Ba3V4O13(100) slab [C2/c, monoclinic] by G₀W₀@r2SCAN, with the vacuum from r2SCAN -> EA (G0W0, most stable surface) 1.60 eV, G0W0 ionization potential of the most stable surface 7.07 eV
Li2SmAu3 [P63/mmc] by r2SCAN -> density ρ 11.14 g/cm^3, energy relative to competing phases 16 meV/atom, density of states at the Fermi level 0.53 per eV per atom
magnesium metagermanate (MgGeO3) [R3c, rhombohedral] by r2SCAN -> G 119 GPa, elastic modulus 300 GPa
ZrSb [Cmcm, orthorhombic] by r2SCAN -> density ρ 7.43 g/cm^3, energy relative to competing phases -47 meV/atom, cohesive energy Ec 4.92 eV per atom, density of states at the Fermi level 0.62 per eV per atom
LiTiNbO5 [Pnma, orthorhombic] by r2SCAN -> atomic volume 11.7 Å³/atom
Zn2Al2S5 [P21], (10-1) surface by r2SCAN -> non-dissociative H2 adsorption energy with the r2SCAN functional -0.08 eV
NaNd4Se5 [I4/m, tetragonal] by r2SCAN -> G 36 GPa, elastic modulus 93 GPa
NaCrF4 [P21/c, monoclinic] by r2SCAN+U -> G 19 GPa, elastic modulus 51 GPa
wurtz-stannite Ag2CdSiS4 by derived from HSE06, and from the study of doping limits (r2SCAN, against HSE06's band edges) -> energy span from the hole-doping limit to the electron-doping limit 1.19 eV
m-Co4Al13 [C2/m, monoclinic], Be interstitial (Be_i) by r2SCAN -> binding energy for single-Be insertion -1.09 eV, effective volume of one added beryllium atom 5.1 Å3, change in the cell's net magnetic moment due to a single beryllium interstitial 0.00 μB
Ti8C7N [Fm-3m], (100) surface by r2SCAN -> surface energy 1.71 J m-2
Sc2PdAl(103) slab [P4/mmm, tetragonal] by r2SCAN -> surface energy 1.46 J m-2
Sc4NiCd3 [P4/mmm, tetragonal] by r2SCAN -> density ρ 5.92 g/cm^3, energy relative to competing phases 19 meV/atom, cohesive energy Ec 3.34 eV per atom, density of states at the Fermi level 0.79 per eV per atom
Y8C3O [R-3m, rhombohedral] by rev-vdW-DF2 -> sliding energy barrier 11.04 meV Å⁻², sliding energy barrier (higher value if there are two interlayer gaps) 11.04 meV Å⁻²
Al2Te4O11 [P21/c, monoclinic] by r2SCAN+rVV10 -> G 43 GPa, elastic modulus 106 GPa
Lu3Hg5Tl(10-10) slab [P63/mcm, hexagonal] by r2SCAN (remark: on the LuHg2 side of (10−10), next to Lu) -> r2SCAN activation energy for dissociation of adsorbed H2 0.41 eV, H2 dissociation barrier starting from the gas-phase molecule at the r2SCAN level 0.196 eV, ETS for H2 dissociation in r2SCAN 0.20 eV
spinel zinc gallate by evGW0 from r2SCAN -> lowest direct quasiparticle bandgap at the evGW₀ level 5.54 eV
Ba3Ga3TaSi2O14 [P321] by r2SCAN -> net magnetization 0.00 μB per atom
BaCaSn2 [Amm2] by r2SCAN -> calculated VBM–CBM gap 0.00 eV
YV3O9 [C2/c] by HSE06 -> E_form -2.73 eV per atom
HfZr(0001) slab [P-6m2, hexagonal], sites: 1 by RPA, on RPBE's structures -> ΔE_ads of CO at the RPA level -2.79 eV
CaZnGe(10-13) slab [P63/mmc, hexagonal] by r2SCAN -> surface energy 1.00 J m-2
Fe5Co [Cmmm, orthorhombic] by r2SCAN -> Wulff shape elongation 1.02, particle flatness (Wulff model) 1.006, surface energy weighted by Wulff facet area fractions 2.67 J m-2, formation energy at a particle size of 5 nm 0.151 eV per atom, sphericity of the Wulff shape 0.98
Li3Ni4Si2 [P-3m1, trigonal] by r2SCAN -> minimum site-exchange energy of two unlike atoms 0.67 eV